| formula | symmetry | functional | remark | highest optical phonon frequency at Γ [1/cm] |
|---|---|---|---|---|
| RbLuTe2 | R-3m | PET-OMAD-S (machine-learned potential) | without LO-TO splitting | 130 |